DFT results

When C12H24N3O12Tb [R3] is calculated with r2SCAN+rVV10, the 2p orbital population per C atom (occupied states) is 2.4, the mean energy of the filled carbon 2p states measured from the valence band edge is -4.76 eV, the 2p orbital population per O atom (occupied states) is 4.8 and the mean energy of the filled oxygen 2p states measured from the valence band edge is -2.97 eV.

We ran DFT (r2SCAN) on Al12ZnMg16 [Cm, monoclinic] and found that its 3d orbital population per Zn atom (occupied states) is 10, its Zn 3d-band center vs. E_F (occupied states) is -7.68 eV, its 3p orbital population per Al atom (occupied states) is 3.0 and its Al 3p-band center vs. E_F (occupied states) is -3.28 eV.

When Ga2Au2MgSc [P-3m1, trigonal] is calculated with DFT (r2SCAN), the 4p orbital population per Ga atom (occupied states) is 2.8 and the Ga 4p-band center vs. E_F (occupied states) is -3.22 eV.

We ran DFT (r2SCAN) on CaCu2Al3 [P6/mmm] and found that its 3d orbital population per Cu atom (occupied states) is 9.7, its Cu 3d-band center vs. E_F (occupied states) is -3.65 eV, its 3p orbital population per Al atom (occupied states) is 2.7 and its Al 3p-band center vs. E_F (occupied states) is -3.21 eV.

We ran DFT (r2SCAN) on CuPd6Ba2Ge [C2/m, monoclinic] and found that its 5p orbital population per Ba atom (occupied states) is 6.0, its Ba 5p-band center vs. E_F (occupied states) is -13.28 eV, its 4d orbital population per Pd atom (occupied states) is 9.5, its Pd 4d-band center vs. E_F (occupied states) is -2.62 eV, its 3d orbital population per Cu atom (occupied states) is 9.8 and its Cu 3d-band center vs. E_F (occupied states) is -2.34 eV.

We ran DFT (r2SCAN) on YSnGe2 [P4/mmm] and found that its 4s orbital population per Ge atom (occupied states) is 1.6, its Ge 4s-band center vs. E_F (occupied states) is -8.08 eV, its 4p orbital population per Ge atom (occupied states) is 2.6 and its Ge 4p-band center vs. E_F (occupied states) is -3.11 eV.

When Gd3Os2O10 [P-1] is calculated with DFT (r2SCAN), the 2p orbital population per O atom (occupied states) is 4.8 and the O 2p-band center vs. E_F (occupied states) is -3.80 eV.

We ran r2SCAN+rVV10 on Ba6PN2I3 [C2/m, monoclinic] and found that its 5p orbital population per Ba atom (occupied states) is 6.0, its mean energy of the filled barium 5p states measured from the valence band edge is -12.73 eV, its 3p orbital population per P atom (occupied states) is 4.8, its mean energy of the filled phosphorus 3p states measured from the valence band edge is -0.56 eV, its 2p orbital population per N atom (occupied states) is 4.8 and its mean energy of the filled nitrogen 2p states measured from the valence band edge is -0.41 eV.

When In5AuLa6 [Immm, orthorhombic] is calculated with DFT (r2SCAN), the 5d orbital population per La atom (occupied states) is 2.1, the La 5d-band center vs. E_F (occupied states) is -1.85 eV, the 4f orbital population per La atom (occupied states) is 0.1, the La 4f-band center vs. E_F (occupied states) is -1.15 eV, the 5d orbital population per Au atom (occupied states) is 9.6 and the Au 5d-band center vs. E_F (occupied states) is -4.52 eV.

When AlAu4La2Ge3 [P-4m2, tetragonal] is calculated with DFT (r2SCAN), the 3p orbital population per Al atom (occupied states) is 2.2, the Al 3p-band center vs. E_F (occupied states) is -3.56 eV, the 4s orbital population per Ge atom (occupied states) is 1.5, the Ge 4s-band center vs. E_F (occupied states) is -8.94 eV, the 4p orbital population per Ge atom (occupied states) is 3.0 and the Ge 4p-band center vs. E_F (occupied states) is -3.53 eV.

When Mg4Mo3O12 [Pnma] is calculated with r2SCAN+U, the 4d orbital population per Mo atom (occupied states) is 3.5, the mean energy of the filled molybdenum 4d states measured from the valence band edge is -5.80 eV, the 2p orbital population per O atom (occupied states) is 5.0 and the mean energy of the filled oxygen 2p states measured from the valence band edge is -4.54 eV.

When PtGa3 [Cmcm] is calculated with DFT (r2SCAN), the 5d orbital population per Pt atom (occupied states) is 8.9, the Pt 5d-band center vs. E_F (occupied states) is -4.33 eV, the 4s orbital population per Ga atom (occupied states) is 1.1, the Ga 4s-band center vs. E_F (occupied states) is -6.38 eV, the 4p orbital population per Ga atom (occupied states) is 2.0 and the Ga 4p-band center vs. E_F (occupied states) is -4.35 eV.